Calculated properties

Germanium-site yttrium (Y_Ge) in rutile germanium oxide (charge 0, spin 1/2, about Cs symmetry, nucleus: Ge with 6 O at 1.83 to 1.96 Å, 1.96 Å from the atom with the most spin) was studied in PBEsol on HSE06 geometries (remark: the isotropic part lacks core polarization), where its isotropic ⁷³Ge hyperfine constant equals 5.48 MHz and its b(⁷³Ge) (hyperfine tensor with A∥ = a + 2b) equals 0.09 MHz.

Within DD-PBE0 on HSE06 geometries, a substitutional carbon atom neighboring a substitutional nitrogen atom (C_Ge–N_Ge) in diamond-cubic germanium (at the measured lattice, charge -2, spin 1/2, about C1 symmetry, nucleus: Ge with 3 Ge at 2.49 to 2.54 Å, 3.22 Å from the atom with the most spin) (remark: probably depends on the cell's size; rough, as it's sensitive to the k-mesh; the isotropic part lacks core polarization) is found to have an isotropic ⁷³Ge hyperfine constant of -120 MHz and a b(⁷³Ge) (hyperfine tensor with A∥ = a + 2b) of -4.39 MHz.

Within r²SCAN on HSE06 geometries, interstitial vanadium (V, which isn't a vacancy) in zinc-blende SiGe (space group F-43m) (an ordered alloy, charge 0, spin 1/2, about C3v symmetry, nucleus: Ge with 4 Si at 2.40 to 2.48 Å and 1 V at 2.78 Å, 2.78 Å from the atom with the most spin, mean of 3 alike) (remark: the ground state is unsure; the isotropic part lacks core polarization) is found to have an isotropic ⁷³Ge hyperfine constant of -3.14 MHz and a b(⁷³Ge) (hyperfine tensor with A∥ = a + 2b) of -3.12 MHz.

Within DD-PBE0 on HSE06 geometries, aluminum-site germanium neighboring an aluminum vacancy defect (Ge_Al–Vac_Al) in wurtzite aluminium nitride (space group P6_3mc, No. 186) (charge +1, spin 3/2, about Cs symmetry, nucleus: Ge with 4 N at 1.81 to 1.89 Å, part of the defect, 3.75 Å from the atom with the most spin) (remark: the isotropic part lacks core polarization) is found to have an isotropic ⁷³Ge hyperfine constant of 1.27 MHz and a b(⁷³Ge) (hyperfine tensor with A∥ = a + 2b) of -0.03 MHz.